| compound | symmetry | case | method | remark | result |
|---|---|---|---|---|---|
| reaction MoO(EtCp)* → Mo(EtCp)* + O* on Mo(110) | - | - | rev-vdW-DF2 | this method puts whole depositions too far uphill | ΔE of reaction with adsorbates at infinite separation -0.01 eV |
| the reaction B2* → 2 B* on Ru/Si-terminated CsCl-type RuSi(110) | - | - | rev-vdW-DF2 | this method missed its lab check | activation energy from the adsorbed reactant 0.63 eV |
| TiCl₄/TiN(100), clean surface | - | not dissociated, surface concentration 0.86E14 cm-2 | r2SCAN+rVV10 | - | distortion energy of the surface on adsorption 0.93 eV; distortion energy of the adsorbate, E_dist,ads 3.10 eV; interaction energy of adsorbate and substrate frozen in their adsorbed geometries -8.42 eV; nonlocal dispersion contribution to the adsorption energy -0.67 eV; ΔE_ZPE on adsorption 0.03 eV; highest-frequency harmonic mode of the adsorbate 600 1/cm |
| decomposition of adsorbed cyclo[CH(O)CH₂CH₂CHCHCH] to adsorbed 1,3-cyclohexadiene and adsorbed O on Ru(10-11) | - | chd: 1,3-cyclohexadiene | RPBE//rev-vdW-DF2 | - | activation energy from the adsorbed reactant 0.52 eV |
| amorphous SiO2 with 4.1 OH per nm² | - | reaction O-SiPh(OMe)2* + H2O → O-SiPh(OH)(OMe)* + MeOH (co-reactant's ligand exchange; following O-H* + SiPh(OMe)3 → O-SiPh(OMe)2* + MeOH; the grafted Si is bonded to one O of the surface), 1.45 nm² cell | transition-state theory on HSE06-D3(BJ)//r2SCAN+rVV10 | r2SCAN+rVV10 missed its lab check on barriers; a higher saddle may lie on the way; one patch of a glass that a learned potential made | common logarithm of the rate constant in s⁻¹ for the adsorbed reactant to cross the barrier at 300 °C 1.6; common logarithm of the rate constant in s⁻¹ for the adsorbed reactant to cross the barrier at 400 °C 3.1 |
| wurtzite GaN with Ca on 25% of the cation sites and Ta on 12.5% of the cation sites | - | stress-free, one quasi-random Ga30Ca12Ta6N48 cell | r2SCAN+rVV10 | - | average volume per cation 26.33 Å3; c/a axial ratio 1.611; average internal structural parameter u 0.3837 |
| Zr at the coincidence interface of Cu(111) with Ru(0001) | - | one solute atom per 0.72 nm², matched at 13:12 surface cells, rotated by 16.1°, Ru strained by -2.7% and -2.7% | r2SCAN meta-GGA | this method missed its lab check; an idealized interface, with no sites tried inside the Ru; the conductor would break within itself first | solute-induced change in the work of separation per solute atom in the Rice-Wang model, solute on the Cu side after fracture (negative = embrittling) 0.80 eV; change in work of separation per unit area (solute on the Cu fracture surface) 0.18 J/m2 |
| LaCuSi | P6₃/mmc | at the r2SCAN equilibrium geometry | DFT (PBEsol) | - | ⟨v_F⟩ 4.05 ×10⁵ m/s |
| one additional N atom incorporated in an amorphous TiSi matrix | - | in one cell, at the highest saddle of the easiest endless path, with nearby atoms Si 1.77, Ti 2.00, Ti 2.04, Ti 2.16, Ti 2.34 Å away | r2SCAN meta-GGA | a learned potential made the glass; no mode is imaginary here, as the unstable one also moves the host | nitrogen vibrational wavenumber in the fixed host (lowest of three modes) 210 1/cm; second-highest of the three vibrational frequencies of N in the frozen host 480 1/cm; vibration frequency of the stiffest of the three nitrogen modes in a static host 657 1/cm |
| reaction LaCl₃(PH₃)⁺(g) → LaCl₂(PH₃)(g) + Cl⁺(g) | - | - | ωB97M-V//ωB97X-D3(BJ) | not checked against measurements | D(0 K) 9.21 eV |
| dihafnium silicide (Hf₂Si) | I4/mcm | antisite Si on the Hf sublattice | RPBE + dilute-defect thermodynamics | not checked against measurements | E_f^eff (300 °C, stoichiometric) 2.45 eV; effective formation energy at 300 °C with 0.2 at.% excess Hf 6.07 eV; effective formation energy at 300 °C with 0.2 at.% excess Si 0.00 eV |
| amorphous In-Ga-Zn-O (In:Ga:Zn = 2:2:1) | - | Ga atom (bonded to 4 O at 1.83 to 1.88 Å), sample 5, generated by quenching, no defect introduced | r2SCAN with semicore states | such values missed their lab check; a learned potential made the glass | ⁷¹Ga quadrupolar coupling constant C_Q 21.4 MHz |